formula  symmetry  case  measured  functional  result
HgF2  Fm-3m  -2.4% uniaxial strain along [111]  -  MACE-MPA-0 (machine-learned potential)  energy relative to the unstrained structure 0.433 meV atom⁻¹; σ (uniaxial, tension positive) -0.368 GPa
LaY3As4  Pm-3m  -  -  DFT (LDA)  alloy formation enthalpy from the Fm-3m parent compounds YAs and LaAs 42.84 meV atom⁻¹
hcp Hf  P63/mmc  pressurized to 4.5 GPa  -  DFT (PBEsol)  volume strain ε_V -3.612 %
Sc2InN3  P3m1  -  -  DFT (PBEsol)  C33 230.8 GPa; C44 37.36 GPa; Poisson's ratio (Hill) 0.356; polycrystalline P-wave velocity 6.634 km s⁻¹; isotropic aggregate V_S 3.135 km s⁻¹; Debye temperature derived from elastic moduli 429.4 K
rock-salt HfC  Fm-3m  -  -  DFT (r2SCAN)  theoretical electronic band gap 0.00 eV
antifluorite Na2Se  -  -  -  PET-OMAD-S (machine-learned potential)  polycrystalline shear modulus in the Voigt-Reuss-Hill approximation 13.86 GPa; Young's modulus (Voigt–Reuss–Hill average) 34.69 GPa; C11 42.25 GPa; C12 13.82 GPa; C44 13.62 GPa; Poisson's ratio (Hill) 0.252
AgCuTi  P3m1  -  -  DFT (r2SCAN)  C13 95.27 GPa; C33 191.8 GPa; C44 38.38 GPa; isotropically averaged Drude plasma energy 4.580 eV; ab-plane unscreened plasma frequency 5.140 eV; intraband plasma frequency ω_p (E ∥ c) 3.176 eV
zinc-blende BeSe  -  -  smallest direct gap 5.5 eV (zincblende, direct gap at zone centre)  GW (G0W0@PBEsol)  theoretical smallest valence-to-conduction band gap at the same k-point 5.796 eV